Simulation summary

Compound	Symmetry	Method	Θ_D (elastic) [K]
GaAlNAs	No. 31	PET-OMAD-S (machine-learned potential)	448.7